LaMgCu₄ [F4̄3m] / r²SCAN / absorption cross section per unit volume of a small sphere in water from 400 to 700 nm 19 μm²/μm³ / absorption cross section per unit volume of a small sphere in water from 700 to 1350 nm 4.4 μm²/μm³
BiSn4Se7 [Cm] / r2SCAN+rVV10 / ΔEf -0.41 eV atom⁻¹
Cu₃ZnTe₄ [P4̄3m] / r²SCAN / bare Drude plasma energy 4.06 eV / lowest plasmon energy 2.15 eV / width of the transparent region above the plasmon frequency 0.00 eV / plasmonic FOM (−Re ε/Im ε) at 633 nm 1.4 / percentage of solar radiation absorbed by an opaque slab 42 % / T_lum (film thickness 10 nm) 85 %
Ca₂PtAl₃ [R3̄m] / r²SCAN / Fermi-level density of states g(EF) in the presence of SOC 0.43 per eV per atom / cohesive energy with SOC 4.02 eV atom⁻¹
Sr₄FePtO₈ [Cmmm] / r2SCAN+U / local magnetic moment on Fe 3.69 Bohr magnetons / local magnetic moment on Pt 0.26 Bohr magnetons
KU₂Se₆ [Immm] / r2SCAN+rVV10 / real part ε1 of the complex permittivity for 633 nm light 3.6 / dielectric loss factor ε″ at 633 nm wavelength 4.5
BaCaGa [P4/nmm] / r²SCAN / mean atomic volume 36.7 Å3/atom
V₂Mn₃Al [Cmmm] / r²SCAN / stiffness matrix element C44 108 GPa / stiffness matrix element C55 110 GPa / stiffness matrix element C66 58.4 GPa
Pd₂AgAl [P4/mmm] / r²SCAN / avg. Bader vol. (Pd) 19.1 Å^3 / avg. Bader vol. (Ag) 16.5 Å^3 / avg. Bader vol. (Al) 5.6 Å^3
V5B2P [I4/mcm] / r²SCAN / mean atomic volume 10.7 Å3/atom
Sc₂Au₄ZnAl [R3̄m] / r²SCAN / electric field gradient (EFG) Vzz at scandium nuclei 0.05 ×10²¹ V/m² / asymmetry parameter η of the Sc EFG tensor 0.00 / Sc NQCC (absolute value) 0.278 MHz / highest zero-field quadrupole resonance frequency of the Sc nuclei 0.060 MHz / electric field gradient (EFG) Vzz at zinc nuclei -0.01 ×10²¹ V/m² / electric field gradient (EFG) Vzz at aluminum nuclei -0.19 ×10²¹ V/m²
Cu₃Ge [I4/mmm] / r²SCAN / ωp 7.06 eV / RMS Fermi velocity 9.15 ×10⁵ m/s / ρ0λ product 9.72 ×10⁻¹⁶ Ω m² / lowest plasma frequency ωp 6.26 eV / maximum plasma energy ħω_p 7.43 eV / resistivity scaling figure of merit ρλ for the best axis 9.04 ×10⁻¹⁶ Ω m²
Y₂PdAg [P4/mmm] / r²SCAN / density of states at the Fermi level 0.71 per eV per atom
PuAgCd [P6̄m2] / r²SCAN / magnetic moment 0.00 Bohr magnetons per atom
Sc₆CrO₁₂ [R3̄] / r²SCAN / electric field gradient (EFG) Vzz at scandium nuclei -6.39 ×10²¹ V/m² / asymmetry parameter η of the Sc EFG tensor 0.38 / Sc NQCC (absolute value) 34.0 MHz / highest zero-field quadrupole resonance frequency of the Sc nuclei 7.17 MHz / electric field gradient (EFG) Vzz at chromium nuclei 1.18 ×10²¹ V/m² / asymmetry parameter η of the Cr EFG tensor 0.00
La2AgAl4Si3 [P-4m2] / r²SCAN / λ_dip (reflectance) 460 nm / reflectivity at the dip 54 %